Formula	Case	Theory	Remark	Result
gaseous Rh(Me-amd)3	Me-amd: N,N'-dimethylacetamidinato	PBE0-D3(BJ)	-	magnitude of the dipole moment 0.24 D; orbital energy of the HOMO -4.59 eV; calculated HOMO-LUMO energy gap 4.32 eV; zero-point vibrational energy 1033.8 kJ/mol; standard molar entropy S°_m(298 K) 742 J/(mol K); strongest infrared absorption peak, harmonic wavenumber 1637 1/cm
isolated system of one neutral lithium atom and one neutral germanium atom	lowest state identified, negative values mean the germanium end is negative	scalar-relativistic r2SCAN	-	dipole moment at a separation of 0.3 Å -0.96 D; dipole moment at a separation of 0.35 Å -1.18 D; dipole moment at a separation of 0.4 Å -1.44 D; dipole moment at a separation of 0.45 Å -1.73 D; dipole moment at a separation of 0.5 Å -1.96 D; dipole moment at a separation of 0.6 Å -2.02 D
isolated system of one neutral boron atom and one neutral zinc atom	lowest state identified, negative values mean the zinc end is negative	scalar-relativistic r2SCAN	-	dipole moment at a separation of 1.4 Å 1.74 D; dipole moment at a separation of 1.5 Å 1.94 D; dipole moment at a separation of 1.6 Å 2.12 D; dipole moment at a separation of 1.8 Å 1.37 D; dipole moment at a separation of 2 Å 1.48 D
gaseous Mo(NtBu)Br2	name: dibromo(tert-butylimido)molybdenum	ωB97M-V without VV10//ωB97X-D3(BJ)	-	net dipole moment 4.33 D
gaseous Mn(NH2NH)Cp	-	ωB97X-D3(BJ)	-	net dipole moment 1.84 D
gaseous Se(tBu)Cl	-	PBE0-D3(BJ)	-	magnitude of the dipole moment 2.73 D; orbital energy of the HOMO -6.40 eV; calculated HOMO-LUMO energy gap 4.64 eV; zero-point vibrational energy 322.7 kJ/mol; standard molar entropy S°_m(298 K) 379 J/(mol K); strongest infrared absorption peak, harmonic wavenumber 3040 1/cm
gaseous Ba(OEt)2	-	PBE0-D3(BJ)	-	magnitude of the dipole moment 5.55 D; orbital energy of the HOMO -6.12 eV; calculated HOMO-LUMO energy gap 5.01 eV; zero-point vibrational energy 360.0 kJ/mol; standard molar entropy S°_m(298 K) 455 J/(mol K); strongest infrared absorption peak, harmonic wavenumber 1171 1/cm
gaseous WH2(SiH3)Cp	-	ωB97X-D3(BJ)	a ground state's spin is unsure	net dipole moment 4.64 D